[r2SCAN+rVV10] amorphous SiO₂ surface model (OH coverage = 4.1 nm⁻²), band of the N-C stretch of CH3 bonded to N (mixed with the C-C stretch of CH3 bonded to C; the 3rd highest in wavenumber of 3 such; 2 modes per cell) at the reacting site after the step O-H* + Hf(NEtMe)4 → O-Hf(NEtMe)3* + HNEtMe, cell covering 1.5 square nanometres (remark: not checked against measurements; one small patch, and a learned potential made the glass; the product may have lower forms): infrared intensity per cell for polarization perpendicular to the surface = 82 km/mol
[LC-ωPBE-D3(BJ)/SMD//B3LYP-D4] the aqueous cleavage of the Ga-P bond of Ga(OH)2(H2O)-PH2 (a cluster model of GaP) by water, 3 further explicit waters, in pure water, hydrolysis (remark: this method missed its lab check; the metal has fewer neighbors than in many solids, so may react far more easily than its film; the metal may hold too few waters; ωB97M-V's barriers on metals are below measured ones): overall free-energy barrier ΔG‡ (25 °C, largest climb from the reactants or any earlier minimum) = 56.9 kJ/mol, log10 of the pseudo-first-order Eyring rate constant per bond in s⁻¹ at 25 °C in pure water = 2.8
[PBEsol on r2SCAN+rVV10 geometries] perovskite-phase SrHfO₃ with Al occupying 1 of the Hf sites and F occupying 1 of the O sites in 8 formula units, minimum-energy configuration among those sampled, fully optimized, P1 symmetry, a ≤ b ≤ c in pseudocubic notation (remark: not checked against measurements): average Born effective charge of F along the a axis = -1.30 e, mean F BEC along b = -1.28 e, mean Born effective charge Z*_cc of F = -2.19 e
[PBEsol ΔSCF on r2SCAN+rVV10 geometries] monoclinic HfO₂(1̄11) hydroxylated to 2.3 bridged and 2.3 terminal OH groups/nm², C atom (in C2H6HfN; bonded to 3 H and N; one of 2 alike) of the adsorbed product of the step O-H* + (O)2Hf(NMe2)2* → (O)3Hf(NMe2)* + HNMe2 (earlier: Hf(NMe2)4 binds at O-H and loses NMe2 as HNMe2, then the grafted group loses NMe2 as HNMe2 to another O-H), surface coverage 0.76 nm⁻² (remark: its lab check passed, but had no case like this; the product may have lower forms): E_B(C 1s) (adsorbate-free surface E_vac = 0, calibrated to one experimental line) = 290.41 eV